Calculated properties

rock-salt GaN doped with 4.17 at.% Dy (cation basis) (zero stress, one Ga46Dy2N48 special quasirandom structure (SQS)) was studied in LDA (remark: not checked against measurements), where its lattice constant a equals 4.219 Å.

inward diffusion of Cl at the Rh(110) surface (1.6 Cl atoms/nm², from its most stable site on the surface to that 2.15 to 4.3 Å deep) was studied in RPBE on rescaled rev-vdW-DF2 geometries (remark: not checked against measurements; a lower route may have been missed), where its overall energy barrier without zero-point correction equals 7.64 eV.

the bond scission of adsorbed CH3CNH that gives CH2CNH* and H* on platinum (111) was studied in r²SCAN+rVV10//rev-vdW-DF2 (remark: not checked against measurements), where its surface reaction energy ΔE, each adsorbate in its own cell equals 0.36 eV.

Within HSE06, Y on Al's site next to a vacancy of N in wurtzite AlN in P63mc (charge -2, spin 1/2, about Cs symmetry, nucleus: N with 4 Al at 1.86 to 1.94 Å, 4.19 Å from the atom with the most spin, mean of 2 alike) is found to have a ¹⁴N principal hyperfine coupling constant (smallest in magnitude) of 4.16 MHz, a ¹⁴N A-tensor eigenvalue of intermediate magnitude of 4.30 MHz, a principal ¹⁴N hyperfine coupling constant of largest magnitude of 6.31 MHz and a core contribution to A_iso(¹⁴N) of -0.46 MHz.

a reaction intermediate of Mo(C6H6)(CO)2 + CH4 → MoH(C6H6)(CH3)(CO)2 (oxidative addition, gas phase) (2S+1 = 1, bonds present: old and new, off-path structure) was studied in ωB97X-D3(BJ), where its ΔS(298 K, 1 bar) relative to separated reactants equals -117.3 J/(mol K) and its Σq_Hirshfeld (atoms of reactant 1) equals -0.05 e.

Within HSE06 on r²SCAN geometries, an O atom (bonded to 4 In; to 3 In without the defect; 2.40 Å from the defect) at an O vacancy (charge +2; the missing O was bonded to 3 In; nearest metals In at 2.0 Å, In at 2.1 Å, In at 2.2 Å, In at 3.4 Å and In at 3.6 Å) in amorphous-phase In2O3 (remark: such values missed their lab check; a learned potential made the glass) is found to have a ¹⁷O NMR quadrupolar coupling parameter C_Q of 4.75 MHz.

A pair made of substitutional Mn on the Ga site and substitutional Be on the Ga site in wurtzite GaN (charge -1, spin 2, about Cs symmetry, nucleus: Ga with 4 N at 1.93 to 1.95 Å, 3.19 Å from the atom with the most spin, mean of 2 alike) was studied in PBEsol on HSE06 geometries, where its ⁶⁹Ga quadrupole coupling constant equals -5.28 MHz and its integrated spin magnetization in the atom's Voronoi volume equals 0.014 electrons.

Within r2SCAN, K migration by the vacancy mechanism in TaSi2 in P6222 (on Si's site, paired with a vacancy of Si) (remark: this method missed its lab check) is found to have an activation energy of diffusion at a fixed vacancy concentration of 0.46 eV.

A surface Si atom (bonded to 3 Si, and to C of the adsorbate; 1.8 Å below the adsorbate-free surface's top heavy atom) beside reacted AlHMe2 (split into CH4AlCl (with Cl from the slab, on Cl) and CH3 (on Si)) on Si(100)-(2×1), with one Cl on each dimer atom (coverage 0.85 per nm²) was studied in r²SCAN on r²SCAN+rVV10 geometries (remark: other products may be lower), where its ground-state QTAIM charge of Si equals 0.94 e and its final-state Bader charge of Si, including the core-hole charge equals -0.59 e.

the reaction Ir(acac)3(g) + 9 H2O(g) → Ir(s) + 15 CO(g) + 39/2 H2(g) (acac: acetylacetonate) was studied in ωB97M(2) with measured sublimation enthalpies (remark: the same calculation in ωB97M-V missed its lab check), where its ΔH(298 K) of reaction equals 17.18 eV.

Within HSE06, a pair made of substitutional In on the Sn site and substitutional F on the O site in cassiterite (SnO2) (ground-state structure at each charge state q) (remark: not checked against measurements) is found to have a donor level (0/+1) above Ev of 0.25 eV, a pressure coefficient of the energy separation from the VBM up to the (+1/0) level of -7 meV/GPa and a pressure derivative of the (+1/0) level depth below the conduction-band minimum of 62 meV/GPa.

An O atom (bonded to 1 Ga and 3 Zn at 1.89 to 2.01 Å) in gallium zinc oxide (amorphous, 1 Ga per 5 Zn) (defect-free, melt-quenched sample 5) was studied in r²SCAN with semicore states (remark: such values missed their lab check; a learned potential made the glass), where its ¹⁷O NMR quadrupolar coupling parameter C_Q equals 2.79 MHz.

The etch step (*Ge)2(*SiH)Ge• + FNO(g) → (*Ge)2(*SiH)GeF + NO(g) (the dangling bond taking F from FNO) on dimerized Si0.5Ge0.5(100)-(2×1) with all dimer atoms singly capped by hydrogen (computational cell spanning 1.22 nm² in the surface plane) was studied in HSE06-D3(BJ)//r²SCAN+rVV10 with a ωB97M-V cluster correction (remark: not checked against measurements; one random arrangement of the alloy), where its ΔE_rxn from isolated reactants to adsorbed products (before desorption) equals -2.37 eV.

Within r2SCAN, Ta diffusing interstitially in cubic Ni3Si in Pm-3m is found to have a QTAIM charge of Ta in the ground-state configuration of 1.40 e, a Ta magnetic moment in the lowest-energy configuration of 0 μB, a ground-state relaxation volume of 27.6 Å³, a minimum Ta-Ni distance in the ground state of 2.51 Å and a minimum Ta-Si distance in the ground state of 2.67 Å.

Within r²SCAN+rVV10 with HSE06 band edges, substitutional K on the Hf site in 1T-HfS2 in P-3m1 is found to have a highest stable charge state of 1 e.

Within r²SCAN+rVV10, the etch step Cl2(g) → 2 Cl (each on 3 Ti) (Cl2 breaking its Cl-Cl bond) on bare TiN(111), ending in Ti (0.93 nm² cell) (remark: not checked against measurements; no saddle was found; r2SCAN+rVV10's magnetism here may be an artefact) is found to have an activation barrier relative to the initial state of 0.00 eV.

Within RPBE on rescaled r²SCAN geometries, a free-standing 2.27 nm thick (110) film of RuSi in Pm-3m (11 atomic layers, 300 K, current along [1-10]) (remark: not checked against measurements) is found to have a ballistic conductance per width G/W at -0.2 eV relative to the Fermi level of 14.6 G₀/nm, a ballistic conductance per width G/W at -0.1 eV relative to the Fermi level of 14.1 G₀/nm, a ballistic conductance per width G/W at +0.1 eV relative to the Fermi level of 12.6 G₀/nm and a ballistic conductance per width G/W at +0.2 eV relative to the Fermi level of 11.2 G₀/nm.

Within transition-state theory on RPBE with r²SCAN+rVV10's prefactor, an adsorbed Zn monomer at a type-B step (triangular microfacet) on Al(111) (remark: the same calculation in r2SCAN+rVV10 missed its lab check on barriers) is found to have a step-edge diffusion hop rate per path along the lower side of the step at 25 °C of 4.5e+08 s⁻¹, a step-edge diffusion hop rate per path along the lower side of the step at 100 °C of 2.6e+09 s⁻¹, a step-edge diffusion hop rate per path along the lower side of the step at 250 °C of 1.9e+10 s⁻¹ and a step-edge diffusion hop rate per path along the lower side of the step at 400 °C of 5.6e+10 s⁻¹.

An O atom (neighbours Zn at 1.92 Å (which has 4 O), In at 2.16 Å (6 O), In at 2.26 Å (5 O), In at 2.28 Å (6 O)) in indium zinc oxide (amorphous, 1 In per 1 Zn) (pristine, quenched model 7, 1 eV broadening, energies calibrated against the measured ZnO peak) was studied in LAK with a full core hole on r²SCAN geometries (remark: not checked against measurements; a learned potential made the glass), where its absolute height of the 1st of 3 peaks in the oxygen K-edge absorption spectrum equals 1.17 Mb, its peak absorption cross section at the oxygen K edge (2nd peak out of 3) equals 0.64 Mb and its O K-edge XANES peak cross-section (peak 3 of 3) equals 0.40 Mb.

gaseous Sn(NHMe)4 (name: tetrakis(methylamido)tin) was studied in binary-encounter-Bethe (BEB) theory on G0W0 levels//ωB97X-D3(BJ) (remark: not checked against measurements), where its total electron impact ionisation cross-section at 70 eV equals 27.4 Å², its total electron impact ionisation cross-section at 100 eV equals 26.5 Å², its total electron impact ionisation cross-section at 200 eV equals 20.9 Å², its total electron impact ionisation cross-section at 500 eV equals 12.1 Å² and its total electron impact ionisation cross-section at 1000 eV equals 7.33 Å².

Within HISS, a missing C atom near the SiO2/4H-SiC(1-100) interface (depth 0.2 Å on the 4H-SiC side of interface 1, 1O+3Si coordination) (remark: one site in one model; the defect moves or rebonds away from this site; its rebonding leaves an atom further out short of a bond; the same calculation in HSE06 missed its lab check) is found to have an effective correlation energy U_eff at charge state +1 of 2.11 eV and an effective correlation energy U_eff at charge state 0 of 2.35 eV.

Substitutional Zr on the In site in cubic ordered In0.25Al0.75As in P-43m (ordered phase of the alloy) was studied in DD-RSH-CAM (remark: less sure for a partly filled d or f shell; a lower state may be missing; a charge may not be stable; this method missed its lab check), where its acceptor level (−1/0) above Ev equals 2.20 eV and its acceptor level (−1/0) below Ec equals 0.06 eV.

A Ga atom (bonded to 5 O; 2.42 Å from the defect) at interstitial H (charge -1; as a hydroxyl; nearest metals Ga at 2.4 Å, Ga at 2.7 Å, In at 2.8 Å, In at 3.0 Å and Ga at 3.1 Å) in amorphous In-Ga-Zn-O (In:Ga:Zn = 1:4:1) was studied in r2SCAN (remark: such values missed their lab check; a learned potential made the glass; metals trap two of the electrons, and in HSE06 such forms are almost never as stable as charge +1), where its ⁷¹Ga quadrupolar coupling constant C_Q equals 12.3 MHz and its η (EFG) equals 0.58.

Within r²SCAN-D4/SMD//B3LYP-D4 with 12 explicit outer waters, the reaction [Ce(H2O)8]³⁺ + SO3²⁻ ⇌ [Ce(SO3)(H2O)7]⁺ + H2O in aqueous solution (ligand, in any protonation state: sulfite) (remark: the same calculation in ωB97M-V/SMD missed its lab check; the method's mean absolute error on like measurements is 2.9 log units; Ce's f orbital was held fixed, which can move it by several kJ/mol) is found to have a log10 of the complex formation constant at 25 °C of 6.3.

A surface N atom (bonded to 2 Si, and to C of the adsorbate; 0.3 Å below the adsorbate-free surface's top heavy atom; one of 2 alike) beside reacted hexafluoroacetylacetone (enol) (split into C5HF6O2 (on N and Si) and H (on N)) on clean (0001) surface of β-Si3N4 (surface concentration Γ = 0.67 nm⁻²) was studied in PBEsol ΔSCF on r²SCAN+rVV10 geometries (remark: its lab check passed, but had no case like this; the surface is metastable, as it has a lower form; other products may be lower), where its EB(N 1s) (adsorbate-free surface E_vac = 0, calibrated to one experimental line) equals 403.42 eV and its N 1s relative binding energy (substrate line set to zero) equals 0.61 eV.

A Zn atom (bonded to 4 O; 3.20 Å from the defect) at an O vacancy (charge +2; the missing O was bonded to 2 Ga and 2 Zn; nearest metals Zn at 2.1 Å, Ga at 2.5 Å, Ga at 2.6 Å, Ga at 2.6 Å and Zn at 2.7 Å) in amorphous Ga-Zn oxide (Ga:Zn = 1:2) was studied in r2SCAN (remark: such values missed their lab check; a learned potential made the glass), where its nuclear quadrupole coupling constant C_Q of ⁶⁷Zn equals 15.8 MHz and its η (EFG) equals 0.80.

The reaction Zn-O + NH3 → Zn-NH2 + H-O of one molecule with one Zn-O bond in vitreous InGaZnO4 (at one 1.97 Å bond picked for a low transition state, with the attacked Zn bonded to 5 O, and the leaving O to 2 Zn, 1 Ga and 1 In at angles of 91°, 104° and 148° to the bond) was studied in PBE0-D3(BJ) on r²SCAN+rVV10 geometries (remark: a learned potential made the glass; the attacked bond doesn't fully break; a higher saddle may lie on the way), where its computed electronic gap of the cell at k = 0 in the transition state (TS) equals 3.37 eV.

Nb at the coincidence interface of Mo(110) with two sheets of graphene (one solute atom per 1.12 nm², matched at 16:22 surface cells, rotated by 6.2°, graphene strained by -0.1% and -2.6%) was studied in r²SCAN+rVV10 (remark: not checked against measurements; an idealized interface, with no sites tried inside the graphene), where its E_seg^FS, solute from a bulk substitutional site in Mo to the Mo fracture surface (negative = binding) equals -0.24 eV.

gaseous V2F10 in the saturated vapor over solid VF5 (chain structure, space group Pnma, 8 formula units per primitive cell) was studied in r²SCAN+rVV10//rev-vdW-DF2 (remark: the same calculation in rev-vdW-DF2 missed its lab check on differences between like compounds; melting and decomposition are ignored), where its mole fraction at the temperature giving a vapor pressure of 1 Torr equals 0.0027.

An N atom (in a molecule with no bond to the surface; bonded to N and C) of intact adsorbed benzotriazole on Ru(0001), with a full layer of H in fcc hollows (coverage 0.99 per nm²) was studied in r²SCAN ΔSCF on r²SCAN+rVV10 geometries (remark: its lab check passed, but had no case like this; a charge-transfer final state, so the main line may lie higher), where its N 1s binding energy (referenced to the Fermi level, calibrated to one measured line) equals 398.77 eV.

Within r²SCAN+rVV10, a t-HfO2 (101) slab in vacuum (P42/nmc, 3 cation layers) (Miller indices referred to a 3.6 × 3.6 × 5.2 Å cell, clean surface) (remark: not checked against measurements; it may have no barrier to the lower form; only metastable) is found to have a γ_surf (mean of both faces) of 1.54 J/m², a relative energy ΔE referenced to monoclinic P21/c bulk of 845.3 meV per cation, a relative energy (vs. this slab's lowest-energy structure found) of 21 meV per cation and an absolute difference in E_vac between the top and bottom surfaces of 0.00 eV.

Within r²SCAN-D4//ωB97X-D3(BJ), the gas-phase oxidative addition Rh(CH2CHCH2)(CO)2 + SiHCl3 → RhH(CH2CHCH2)(SiCl3)(CO)2 (remark: the same calculation in ωB97M-V missed its lab check on transition metals' reaction enthalpies; a species has a lower, rearranged form) is found to have a H(products) − H(reactants) at 298 K of -45.6 kJ/mol.